Sc₂TiC₂ in C2/c, in the Sc₂VC₂ lattice by PBEsol → computed energy gap 0.00 eV
MgCuInTe₃ in Cm by optB88-vdW → computed energy gap 0.41 eV
ScZrGa₄ in F4̄3m by HSE06 → computed energy gap 0.00 eV
ZrRhBi in F-43m by PBEsol+DMFT → computed energy gap 0.97 eV
ZnSeF in C2, +0.8% (001) biaxial strain by PBEsol → computed energy gap 1.40 eV
ordered Cd₀.₂₅Hg₀.₇₅Se in Pm3̄m by HSE06 → computed energy gap 0.00 eV
vanadium(II) selenide in P6₃/mmc, ε_[0001] = -1%, uniaxial by HSE06 (remark: not the ground state; doubtful) → computed energy gap 1.14 eV
zircon-type hafnium orthosilicate, -1.5% (001) biaxial strain by HSE06 → computed energy gap 7.27 eV; vs experimental value: unstrained HfSiO4 (amorphous): band gap = 6.0 eV
AgCu₂Sn₂ in P6̄m2 by HSE03 → computed energy gap 0.00 eV
OsSi₄P₄ in P1, ε_[010] = -3%, uniaxial by HSE06 → computed energy gap 1.96 eV
2H-molybdenum(IV) telluride in P6₃/mmc, biaxially strained by +2% in the (0001) plane, cell otherwise fixed by HSE06 → computed energy gap 1.03 eV; vs experimental value: unstrained MoTe2 (2H, P63/mmc): band gap = 1.0 eV (bulk, indirect)
Hf2TiAl in Fm-3m by SCAN+rVV10 → computed energy gap 0.00 eV